Simulation summary

formula & system & method & remark & energy of the heaped or upright form relative to the flat-lying form [eV] \\
\hline
Mg_5 adsorbed on pristine rutile TiO2(110) & adsorbed without reacting with the surface & DFT-PBEsol & the same calculation in r2SCAN+rVV10 missed its lab check; a larger cell may hold a lower, longer shape; depends on the slab's thickness & -0.16 \\
Pd_3/TiC(100) (clean surface) & adsorbed without reacting with the surface & r2SCAN+rVV10 & this method missed its lab check & 1.85 \\